{"formula": "TaW2N3", "sg": "R32", "xc": "DFT-PBEsol", "atomic volume [Å^3/atom]": 10.2}